We ran PBE0-D3(BJ) on gaseous Y(tBu)3 and found that its molecular dipole moment is 1.73 D, its E(HOMO) is -5.35 eV, its computed HOMO-LUMO energy gap is 4.30 eV, its zero-point vibrational energy (ZPVE) is 931.8 kJ mol⁻¹, its S° at T = 298 K is 602 J/(mol K) and its harmonic frequency of the strongest IR band is 2948 1/cm.
We ran PBE0-D3(BJ) on gaseous Rh(CH2CHCHCH2)Cp and found that its molecular dipole moment is 0.81 D, its HOMO energy (E_HOMO) is -5.64 eV, its computed HOMO–LUMO energy gap is 5.32 eV, its zero-point vibrational energy (ZPVE) is 454.5 kJ mol⁻¹ and its standard-state entropy at 298 K is 388 J/(mol K).
We ran PBE0-D3(BJ) on gaseous Zr(NCO)4 and found that its molecular dipole moment is 0.01 D, its E(HOMO) is -9.08 eV, its computed HOMO-LUMO energy gap is 6.45 eV, its zero-point vibrational energy (ZPVE) is 139.6 kJ mol⁻¹, its S° at T = 298 K is 503 J/(mol K) and its harmonic frequency of the strongest IR band is 2327 1/cm.
When gaseous MoCl4O, the monomer of Mo2O2Cl8 (from the crystal with space group P-1, 1 formula unit per primitive cell) is calculated with rev-vdW-DF2, the μ is 0.35 D and the lowest harmonic frequency is 37 1/cm.
We ran ωB97X-D3(BJ) on gaseous SiBr4 and found that its μ is 0.01 D.
When an isolated pair of neutral K and Zr atoms (lowest electronic state found, positive if the Zr end is positive) is calculated with scalar-relativistic r2SCAN, the net electric dipole at a pair distance of 2 Å is -3.10 D, the net electric dipole at a pair distance of 2.2 Å is -4.00 D, the net electric dipole at a pair distance of 2.4 Å is -4.68 D, the net electric dipole at a pair distance of 2.6 Å is -5.10 D and the net electric dipole at a pair distance of 2.8 Å is -5.24 D.
We ran ωB97X-D3(BJ) on gaseous Nb(CH3N(CH3)NH)F4 and found that its μ is 6.62 D.
We ran PBE0-D3(BJ) on gaseous InCl2(NHiPr) and found that its molecular dipole moment is 3.66 D, its E(HOMO) is -7.29 eV, its computed HOMO-LUMO energy gap is 5.32 eV, its zero-point vibrational energy (ZPVE) is 294.7 kJ mol⁻¹, its S° at T = 298 K is 438 J/(mol K) and its harmonic frequency of the strongest IR band is 373 1/cm.
We ran ωB97X-D3(BJ) on gaseous Ta(CH3N(CH3)NH)Cl4 and found that its μ is 7.18 D.
We ran PBE0-D3(BJ) on gaseous Ag(NMe2) and found that its molecular dipole moment is 2.73 D, its E(HOMO) is -5.14 eV, its computed HOMO-LUMO energy gap is 2.78 eV, its zero-point vibrational energy (ZPVE) is 210.8 kJ mol⁻¹, its S° at T = 298 K is 322 J/(mol K) and its harmonic frequency of the strongest IR band is 2927 1/cm.
We ran ωB97M-V without VV10//ωB97X-D3(BJ) on gaseous GeMe3(NEtMe) (name: (ethylmethylamino)trimethylgermane) and found that its dipole moment μ is 0.50 D.
We ran scalar-relativistic r2SCAN on a free pair of neutral oxygen and tellurium atoms (lowest electronic state found, positive if the Te end is positive) and found that its net electric dipole at a pair distance of 1.1 Å is -0.70 D, its net electric dipole at a pair distance of 1.2 Å is 0.06 D, its net electric dipole at a pair distance of 1.3 Å is 0.69 D, its net electric dipole at a pair distance of 1.4 Å is 1.25 D, its net electric dipole at a pair distance of 1.5 Å is 1.73 D and its net electric dipole at a pair distance of 1.6 Å is 2.13 D.
When a free pair of neutral neon and bromine atoms (lowest electronic state found, positive if the Br end is positive) is calculated with scalar-relativistic r2SCAN, the net electric dipole at a pair distance of 0.15 Å is 0.31 D, the net electric dipole at a pair distance of 0.2 Å is -0.03 D, the net electric dipole at a pair distance of 0.25 Å is -0.88 D, the net electric dipole at a pair distance of 0.3 Å is -0.52 D, the net electric dipole at a pair distance of 0.35 Å is 0.11 D and the net electric dipole at a pair distance of 0.4 Å is 0.57 D.
We ran ωB97M-V without VV10//ωB97X-D3(BJ) on gaseous ZnPh2 (name: diphenylzinc) and found that its dipole moment μ is 0.00 D.
When gaseous YCl2Br (name: bromodichloroyttrium) is calculated with ωB97M-V without VV10//ωB97X-D3(BJ), the dipole moment μ is 0.06 D.
We ran ωB97M-V without VV10//ωB97X-D3(BJ) on gaseous ZnMe(OSiMe3) (name: methyl(trimethylsiloxo)zinc) and found that its dipole moment μ is 1.51 D.